Simulation summary

subsurface O interstitial in Si-terminated h-MoSi2(10-11), the most weakly bound atom of an adsorbed layer of 9.8 O atoms/nm² (7 per cell), with the others left on the surface, most stable site 2.15 to 4.3 Å deep by RPBE on rescaled rev-vdW-DF2 geometries (remark: the same calculation in rev-vdW-DF2 missed its lab check on pure metals; the layer reconstructs the surface, and other reconstructions may be lower) → energy relative to O on the surface 3.57 eV